Mn5Co3 in Cmmm, (110) surface, ending in half a plane of Mn over Co by DFT-r2SCAN -> outer atoms move out from slab middle (Mn) -0.09 Å
VNbS₅ in P2₁/m by r²SCAN+rVV10 -> exfoliation energy 23.8 meV/Å², exfoliation energy 56 meV/atom, layer states at Fermi level 0.23 per eV per atom, layer work function 4.96 eV, layer net moment 1.44 μB per formula unit